DFT results

Q: What does DFT-r2SCAN give for Fe2Pd9In in P4/mmm?
A: The iron 3d density of states at the Fermi energy per eV per iron atom is 0.33, the palladium 4d density of states at the Fermi energy per eV per palladium atom is 0.49, the indium 5s density of states at the Fermi energy per eV per indium atom is 0.093 and the indium 5p density of states at the Fermi energy per eV per indium atom is 0.18.

Q: What does r2SCAN shifted to the HSE06 gap give for Tb3CuSnS7 in P63?
A: The n∞ is 2.60, the high-frequency dielectric constant ε∞ is 6.76, the index of refraction at 589 nm is 2.78, the long-wavelength refractive-index anisotropy is 0.024, the refractive-index anisotropy at 589 nm is 0.042 and the optical absorption edge at 1 μm⁻¹ (direct transitions only) is 2.78 eV.